Calculated properties

## isolated neutral Ca–Fe diatomic system, lowest state found, E(AB) − E(A) − E(B)
scalar-relativistic CCSD(T) results
remark: not checked against measurements; less sure, as one determinant describes the pair poorly
interaction energy at a separation of 1.8 Å: 2.554 eV

## non-crystalline InGaZnO4 formed by cooling at 3 kelvin per picosecond, O atom (bonded to 1 Ga and 2 Zn at 1.87 to 1.95 Å), defect-free quenched configuration #8
DFT-r2SCAN results
remark: such values missed their lab check; a learned potential made the glass
oxygen-17 quadrupolar coupling C_Q: -3.75 MHz
asymmetry ηQ of the quadrupole coupling tensor: 0.82

## bare W(110), (cyclopentadienyl)tris(dimethylamido)hafnium adsorbed on a full inhibitor layer of octylphosphonic acid (bound by OctPO3H2 → PC8H18O3* + ½ H2; 5.4 per nm²), 1.48 nm² cell, gas at 10 Pa
transition-state theory on optB88-vdW//r2SCAN+rVV10 results
remark: not checked against measurements; with estimated vibrations
common logarithm of the fraction of sites occupied by the intact molecule at equilibrium at 250 °C, disregarding reactions: -8.2

## a regular Ge-Ge bond near the interface of GeO2 on Ge(001), 1.1 Å into the Ge from interface 1, total charge 0, reaction: among the atoms of Ge-Ge + NH3, a step that breaks Ge-Ge, Ge-Ge, Ge-N and N-H and forms Ge-H, Ge-N and Ge-H
RPBE results
remark: one path at one site in one model; a more direct path may be much lower; not checked against measurements
Ea,fwd: 3.04 eV
activation energy of the reverse reaction: 0.50 eV

## hexagonal SiC (4H, P6₃mc) with 3.0×10²¹ Al atoms/cm³ occupying 6.25% of the C positions, neutral dopant in a periodic supercell, hexagonal site with 4 Si neighbors, undoped r2SCAN lattice parameters, 3m site symmetry, without SOC
DFT-r2SCAN results
remark: not checked against measurements; another form is close in energy, and other methods may prefer it; one dopant per cell can't show mixed charge states
free-carrier-to-dopant ratio n_free/N_dop (carriers in host bands): 0.00

## low quartz (SiO2), F_O-V_Si complex, lowest-energy structure taken separately for each charge
DFT-r2SCAN results
remark: not checked against measurements
relaxation volume in charge state 0: -1.3 Å3

## gaseous CH2FCl⁺, doublet, cation of: chlorofluoromethane
ωB97X-D3(BJ) results
H–C–H angle: 106 degrees

## clean RuAl(110) surface, surface Al atom (bonded to 6 Ru and 3 Al, and to Co of the adsorbate; level with the adsorbate-free surface's top heavy atom; one of 2 alike) beside intact adsorbed CoCp2, 1.00 nm⁻² coverage
RPBE ΔSCF on r2SCAN+rVV10 geometries results
remark: its lab check passed, but had no case like this; partly dissociated, with a bond stretched by over 18%; at best metastable, as a reacted form is lower
Al 2p3/2 binding energy shift relative to the substrate peak: 0.44 eV

## substitutional N on the O site in amorphous In-Ga-O (In:Ga = 3:1), O position with first-shell Ga at 1.84, 1.88 Å and In at 2.18 Å in the undefected host, EF at the CB minimum, (1/2)N2 and (1/2)O2 as energy references
HISS results
remark: a learned potential made the glass; not checked against measurements, and a related check on crystals missed; a single hole may be bound too weakly; one site in one model
ΔEf (charge 0): 4.83 eV

## CCCC* dissociation into CCC* and C* on the Al/Co-terminated CoAl(110) surface
r2SCAN+rVV10//rev-vdW-DF2 results
remark: the same calculation in rev-vdW-DF2 missed its lab check; the slab's lower magnetic state isn't used
activation energy from the adsorbed reactant: 1.57 eV

## gas-phase dissociative ionization e⁻ + SiMeF2 → SiMeF⁺ + F + 2 e⁻
r2SCAN-D4//ωB97X-D3(BJ) results
remark: not checked against measurements
0 K thermochemical threshold energy: 13.99 eV

## O-site F dopant in amorphous InGaZnO (In/Ga/Zn = 3/1/1), oxygen position formerly bound to one zinc (1.91 Å) and two indium atoms (2.02, 2.03 Å)
DFT-HSE06 results
remark: a learned potential made the glass; not checked against measurements; one site in one model; the ion has left its site, so it's more like an interstitial near a neutral vacancy; includes a lasting rearrangement of the glass
Ec − ε(+/−): -1.16 eV